Computed values

Crystal  Space group  Case  Method  Calculated VBM–CBM gap [eV]
Zr<sub>2</sub>TiN  Immm  (010) face, 6.1-Å-thick slab  PBEsol+DMFT  0.00
TiRu<sub>3</sub>P<sub>2</sub>  Pmc2<sub>1</sub>  -  rMS-RPBEl  0.00
Au<sub>4</sub>Cu<sub>2</sub>Li<sub>2</sub>Zn  C2/m  -  HSE06  0.00
Mg<sub>2</sub>Pd<sub>4</sub>Pt<sub>2</sub>B  I4/mmm  -  LAK  0.00
Nb8Ir  I4/mmm  (100) surface, 9.7 Å film  PBEsol  0.00
Ta<sub>3</sub>Ag<sub>2</sub>  -  (110) thin film, approximately 7 Å thick, with Au on the outermost Ag sites  PBEsol  0.00
Zr<sub>8</sub>N<sub>3</sub>O<sub>2</sub>  C2/m  (110) face, 16.5-Å-thick slab  vdW-DF3-opt2  0.00
CaB2C2  I4/mcm  (100) surface, 5.3 Å film  HSE12  2.94
Pb<sub>4</sub>Si<sub>4</sub>Ge<sub>3</sub>C<sub>5</sub>  Imm2  -  vdW-DF2  0.00
ZrAgAl  -  (001) thin film, thickness: approx. 11 Å, indexing: ordered cell, substitution: Hg for outermost Ag  r2SCAN  0.00
V<sub>4</sub>Pd  Fmmm  (100) face, 7.7-Å-thick slab  HSEsol  0.00
Sc<sub>2</sub>TeS  R3m  (11-20) face, 3.8-Å-thick slab  WC  0.00